Q: What does HSE06 with spin–orbit coupling give for holes in Sb4SiTe7 in P-3m1?
A: The highest power factor over relaxation time (300 K) is 19 ×10¹⁰ W/(m K² s), the highest power factor over relaxation time (600 K) is 34 ×10¹⁰ W/(m K² s) and the highest power factor over relaxation time (900 K) is 42 ×10¹⁰ W/(m K² s).

Q: What does DFT-r2SCAN give for CeMg in P4/mmm?
A: The energy above hull is 44 meV/atom.

Q: What does HSE06 with spin–orbit coupling give for conduction electrons in scheelite LaNbO<sub>4</sub>?
A: The Seebeck coefficient at 900 K (doping 1e+18 per cm³) is -830 μV/K, the Seebeck coefficient at 900 K (doping 1e+19 per cm³) is -632 μV/K, the Seebeck coefficient at 900 K (doping 1e+20 per cm³) is -433 μV/K and the Seebeck coefficient at 900 K (doping 1e+21 per cm³) is -234 μV/K.

Q: What does DFT-r2SCAN give for the 193Ir Mössbauer effect in cubic ScCoIrGa in F-43m?
A: The quadrupole splitting (Ir) is -0.20 mm/s, the field gradient Vzz (Ir) is -1.28 ×10²¹ V/m² and the field gradient's asymmetry (Ir) is 0.00.

Task: estimate the r²SCAN+rVV10 result for rhombohedral Ba<sub>2</sub>Ni<sub>2</sub>Rh in R-3m.
Answer: field gradient Vzz (Ba) -2.77 ×10²¹ V/m², field gradient's asymmetry (Ba) 0.00, quadrupole coupling size (Ba) 15.8 MHz and highest NQR line (Ba) 7.90 MHz

Q: What does r²SCAN with spin–orbit coupling give for monoclinic Sr<sub>5</sub>Ge<sub>2</sub>N<sub>6</sub> in C2/c?
A: The undoped Seebeck coefficient (900 K) is -894 μV/K.

Task: estimate the DFT-r2SCAN result for NbVPt2 in Cmmm.
Answer: field gradient Vzz (Pt) -9.60 ×10²¹ V/m² and field gradient's asymmetry (Pt) 0.55

Q: What does r²SCAN+rVV10 give for Tl2HgSnTe4 in I-42m?
A: The field gradient's asymmetry (Tl) is 0.09, the field gradient Vzz (Hg) is -3.50 ×10²¹ V/m², the field gradient's asymmetry (Hg) is 0.00, the quadrupole coupling size (Hg) is 32.8 MHz and the highest NQR line (Hg) is 16.4 MHz.

Task: estimate the r²SCAN+D3 result for ZrCl3 in P63/mcm.
Answer: calculated band gap 0.21 eV

Task: estimate the r²SCAN+U+rVV10 result for triclinic Mn(SO<sub>4</sub>)<sub>2</sub> in P-1.
Answer: electron mass (along [1−10]) 2.2 m_e and electron mass (at 2° from [110]) 5.8 m_e

Q: What does r²SCAN with spin–orbit coupling give for orthorhombic Mn<sub>5</sub>Co<sub>6</sub>Ga in Cmmm?
A: The magnetic anisotropy constant is 0.062 MJ/m³, the magnetic anisotropy energy is 0.0048 meV per magnetic atom, the magnetic anisotropy field is 0.091 T, the magnetic hardness parameter is 0.16 and the bound on the energy product is 116 kJ/m³.

Task: estimate the r²SCAN+rVV10 result for CsAgOsCl6 in C2.
Answer: field gradient Vzz (Os) 34.4 ×10²¹ V/m², field gradient's asymmetry (Os) 0.64, quadrupole coupling size (Os) 716 MHz and highest NQR line (Os) 382 MHz